First-principles data

We ran TASK on BN (P63/mmc) and found that its theoretical Eg^dir − Eg (TASK) is 0.39 eV.
We ran TASK on calcium ferrite-type NaO₄ScTi and found that its theoretical Eg^dir − Eg (TASK) is 0.00 eV.
When CaO2 (P-6m2) is calculated with TASK, the theoretical Eg^dir − Eg (TASK) is 1.06 eV.
We ran TASK on PtS₄Sn (P3̄m1, No. 164) and found that its theoretical Eg^dir − Eg (TASK) is 0.54 eV.
We ran TASK on chalcopyrite CdSb₂Si and found that its theoretical Eg^dir − Eg (TASK) is 0.00 eV.
We ran TASK on PtSnS (Pca21) and found that its theoretical Eg^dir − Eg (TASK) is 0.13 eV.
When stannite Cu2CdSnS4 (I-42m) is calculated with TASK, the theoretical Eg^dir − Eg (TASK) is 0.00 eV.
When half-Heusler PdSnZr is calculated with TASK, the theoretical Eg^dir − Eg (TASK) is 0.90 eV.
When CdSiTe₄Zn (I4̄, No. 82) is calculated with TASK, the theoretical Eg^dir − Eg (TASK) is 0.07 eV.
We ran TASK on Mg₄N₄Si (Cmcm, No. 63) and found that its theoretical Eg^dir − Eg (TASK) is 0.00 eV.
We ran TASK on GdBiFe2O6 (Pmn21) and found that its theoretical Eg^dir − Eg (TASK) is 0.12 eV.
When barium digermanate (Cmce, No. 64) is calculated with TASK, the theoretical Eg^dir − Eg (TASK) is 0.00 eV.